V_O + S near the interface of a-Al2O3 on a-InGaZnO4, 2.0 Å from interface 1 on the amorphous Al2O3 side / HISS (remark: one site in one model; a lower structure may be missing; not checked against measurements) / passivation reaction energy (negative if exothermic) exchanging atoms with orthorhombic S8 (Fermi level at mid-gap of amorphous InGaZnO4) 0.23 eV / passivation reaction energy (negative if exothermic) from H2S, releasing H2 (Fermi level at mid-gap of amorphous InGaZnO4) 0.72 eV